DFT results

| compound | space group | theory | remark | formation enthalpy [eV per atom] |
|---|---|---|---|---|
| Ba2As5P | Cm | mBEEF | - | -0.76 |
| L12 Pt<sub>3</sub>Ag | Pm-3m, No. 221 | DFT-LDA | doubtful: it includes the strain energy of another functional's geometry | 0.04 |